DFT results

| Compound | Space group | Functional | Intraband plasma frequency [eV] | RMS Fermi velocity [×10⁵ m/s] | Interconnect figure of merit ρλ [×10⁻¹⁶ Ω m²] | Lowest plasma frequency ωp [eV] | Maximum plasma frequency [eV] | ρλ product along the best axis [×10⁻¹⁶ Ω m²] |
|---|---|---|---|---|---|---|---|---|
| hexagonal LiSmSn | #186 | DFT (r2SCAN) | 1.65 | 3.69 | 71.8 | 1.47 | 1.74 | 67.7 |